Zn₂AsI (R3m)
functional: vdW-DF-C09
volume per atom: 26 Å³ per atom

Cs₂LiSbI₆ (Fm-3m)
functional: PET-OMAD-S (machine-learned potential)
volume per atom: 41 Å³ per atom

strontium bismuth tantalum oxide Sr₂BiTaO₆ (R-3)
functional: SevenNet-0 (machine-learned potential)
volume per atom: 15 Å³ per atom

Li₈SiGeO₈ (Amm2)
functional: PET-OMAD-S (machine-learned potential)
volume per atom: 9 Å³ per atom

SnSSe (P-3m1)
functional: PBE+D3(BJ)
volume per atom: 24 Å³ per atom

lithium aluminum selenide (LiAlSe₂) (R3m)
functional: GGA-PBE
volume per atom: 24 Å³ per atom

tantalum niobium tungsten sulfide TaNbW₂S₈ (Pmm2)
functional: PBE+D3(BJ)
volume per atom: 18 Å³ per atom

GeSi₂ (P-3m1), (0001) biaxial strain, ε = -2%
functional: Tersoff (force field)
volume per atom: 20 Å³ per atom